DFT results

r²SCAN+rVV10 gives Y8P3Te3Se in R-3m an ε$_2$ at 0.5 eV excluding the intraband (Drude) term of 59, an ε$_2$ at 0.75 eV excluding the intraband (Drude) term of 19, an ε$_2$ at 1 eV excluding the intraband (Drude) term of 13, an ε$_2$ at 1.25 eV excluding the intraband (Drude) term of 8.4, an ε$_2$ at 1.5 eV excluding the intraband (Drude) term of 7.2 and an ε$_2$ at 2 eV excluding the intraband (Drude) term of 6.3.
r²SCAN+rVV10 gives tetragonal intermetallic EuYbHg$_2$Bi$_4$ in I4mm, #107 a Eu 5d orbital occupancy per atom of 1.9, a Eu 4f orbital occupancy per atom of 6.9, an occupied Eu 4f band centre relative to E$_F$ of -0.55 eV, an Yb 5d orbital occupancy per atom of 2.0, an Yb 4f orbital occupancy per atom of 13.8 and an occupied Yb 4f band centre relative to E$_F$ of -0.48 eV.
r²SCAN+rVV10 predicts that monoclinic C3H9AlCl2OSi in P21/c has a distance to the convex hull of 16 meV per atom, a cohesive energy of the solid of 4.20 eV per atom and a mass per unit volume of 1.44 g/cm³.
r²SCAN gives SrNiUS4 in P21/m a mean atoms-in-molecules (AIM) charge on Sr of 1.55 e, a mean atoms-in-molecules (AIM) charge on Ni of 0.47 e, a mean atoms-in-molecules (AIM) charge on U of 2.08 e and a mean atoms-in-molecules (AIM) charge on S of -1.03 e.
r²SCAN gives hexagonal titanium copper aluminum nitride Ti$_4$CuAlN$_2$ in P$\bar{6}$m2, #187 a shortest Ti–N distance of 2.07 Å, a shortest Ti–Cu distance of 2.70 Å and a shortest Ti–Al distance of 2.82 Å.
r²SCAN gives Pd2PtAu2 in R-3m a heat of formation of -0.03 eV per atom.
r²SCAN+rVV10 gives La2Rh3Bi5 in Cmc21 a mean atoms-in-molecules (AIM) charge on La of 1.45 e, a mean atoms-in-molecules (AIM) charge on Rh of -0.81 e and a mean atoms-in-molecules (AIM) charge on Bi of -0.10 e.
r²SCAN+U gives cubic radium chromium plutonium oxide Ra$_2$CrPuO$_6$ in Fm$\bar{3}$m, #225 a Cr atomic magnetic moment μ(Cr) of 2.48 Bohr magnetons and a Pu atomic magnetic moment μ(Pu) of -2.67 Bohr magnetons.
r²SCAN gives orthorhombic intermetallic Hf$_3$FeNi$_2$ in Cmmm, #65 a Fe atomic magnetic moment μ(Fe) of 1.57 Bohr magnetons.
HSE06 predicts that KZnInCl4 in P21/m has a calculated band gap E$_g$ of 4.42 eV.
r²SCAN+rVV10 predicts that rhombohedral sodium lead gallium iodide NaPb$_2$GaI$_6$ in R3, #146 has an absolute value of eQV_zz/h at the gallium nucleus of 0.243 MHz and a highest Ga NQR frequency of 0.122 MHz.
r²SCAN gives monoclinic intermetallic Ca$_2$Mg$_3$Cu$_4$ in C2/m, #12 a ρλ product along the least favorable axis of 19.3 ×10⁻¹⁶ Ω m².